Zn₂Cd₄S₃Te₃ in P1 | DFT (r2SCAN) | cell length a: 4.281 angstrom | lattice constant b: 7.501 angstrom | c: 11.26 angstrom
MnCo₂Al₃ intermetallic in P4/mmm, (110) face, 6.0 Å thick layer | DFT (r2SCAN) (remark: doubtful) | surface energy: 2.07 J m-2
Ca₄MgSe₅ (calcium magnesium selenide) in R3̄m, neutral oxygen interstitial (Oᵢ), calculated in a cell of 30 atoms | DFT (r2SCAN) | displacement d_max of the most displaced host atom: 0.513 angstrom
ZrPdSn intermetallic in Pnma | vdW-DF2 | mean density of states in a window of roughly ±0.4 eV centred on E_F: 0.684 states/eV per atom
Mg2Pt3Ga2 in R-3m, neutral Pt-on-Mg antisite, 28-atom cell | DFT (r2SCAN) | mean radial shift ⟨Δr⟩ of the defect's first neighbours (negative if inward): -0.040 angstrom | displacement d_max of the most displaced host atom: 0.180 angstrom
CaMgVO4F in C2/c, Y substituting for Ca, 1 in 4 | r2SCAN+D3(BJ) | theoretical largest gap near E_F: 3.559 eV | theoretical gap between the highest occupied and lowest unoccupied levels: 0.465 eV
GaBiO₄ (gallium bismuth oxide) in Cmmm, (100) face, 9.9 Å thick layer | DFT (r2SCAN) | surface energy: 1.60 J m-2
Co2Pt2Ni3 in Cm | SevenNet-l3i5 (machine-learned potential) | average volume per atom: 12.6 Å³ per atom
La₆Sn₃O₂ (lanthanum tin oxide) in I4/mmm, (101) face, 4.8 Å thick layer | DFT-PBEsol | surface energy: 0.81 J m-2
EuRbS₂O₈ in C2/c, neutral vacant sulfur site (Va_S), calculated in a cell of 48 atoms | DFT-PBEsol | theoretical largest gap near E_F: 2.934 eV | theoretical gap between the highest occupied and lowest unoccupied levels: 0.000 eV
ordered TiPtGe₀.₆Si₀.₄ in R3m | MACE-MPA-0+D3(BJ) (machine-learned potential) | ΔE_f: -0.88 eV/atom
CaPt2AlGe in P4/nmm, neutral Ge-on-Al antisite, 30-atom cell | DFT-PBEsol | mean density of states in a window of roughly ±0.4 eV centred on E_F: 0.520 states/eV per atom
Nb₂WSi₂ (niobium tungsten silicide) in P4/mbm, (100) face, 6.6 Å thick layer | DFT-PBEsol | surface energy: 2.64 J m-2
La₂ScIr₄Sb₃ (lanthanum scandium iridium antimonide) in C222, silver atom occupying an iridium lattice site (Ag_Ir) (site 1 of 3), sublattice concentration 1/12 | r2SCAN+rVV10 (remark: doubtful: it includes the strain energy of another functional's geometry) | substitution energy: 0.74 eV
Sr₄Te₃ (strontium telluride) in R3̄m | DFT-PBEsol (remark: without LO-TO splitting) | highest Γ-point phonon frequency: 149 cm-1
Pt₅Ni₇ intermetallic in C2/m | DFT-PBEsol | longitudinal sound speed in the polycrystalline material: 4.949 km/s | transverse elastic wave velocity in the polycrystal: 2.504 km/s | θ_D from elastic constants: 359.8 K
Zn₃Mo₂O₉ (zinc molybdenum oxide) in P2₁/m | hybrid DFT (HSE06) | theoretical largest gap near E_F: 4.450 eV | theoretical gap between the highest occupied and lowest unoccupied levels: 4.450 eV
ordered Mo₀.₅W₀.₅O₃ in P1̄ | rev-vdW-DF2 (remark: doubtful) | electron effective mass m*: 0.64 mₑ
ordered Cs₂La₂Bi₂Se₀.₅S₀.₅ in Cmmm | PET-OMat-S (machine-learned potential) | ΔE_f: -1.02 eV/atom
ordered Sn₀.₂₅Si₀.₇₅ in P4̄m2, neutral vacant silicon site (Va_Si) (next to 2 Si and 2 Sn), Si-rich case, periodic cell with 32 atoms | PET-OMat-S (machine-learned potential) | formation energy E_f: 1.78 eV
Fe₃Co₂Ni intermetallic in P3m1, (112̄0) face, 7.3 Å thick layer | DFT-PBEsol (remark: not the ground state) | magnetic moment per atom: 1.97 μB/atom
AuCr₄GeC₂ in P6̄m2 | DFT-PBEsol | lowest ω_opt(Γ) (< 0 if imaginary): 62.10 cm-1
CdPb₂SSe₂ in I4mm | DFT-PBEsol | mean density of states in a window of roughly ±0.2 eV centred on E_F: 0.082 states/eV per atom
Lu₃Sc₃Al₂N (lutetium scandium aluminum nitride) in Fmm2 | PET-OMAD-S (machine-learned potential) | G_H: 44.14 GPa | aggregate Young's modulus Y (VRH): 110.5 GPa | max. Γ phonon freq. (computed cell): 459.6 cm-1 | Sc₆Al₂N–Lu₆Al₂N mixing energy (Fm3̄m endmembers as reference): 27.76 meV per atom | Poisson's ratio (Hill): 0.252 | longitudinal sound speed in the polycrystalline material: 4.485 km/s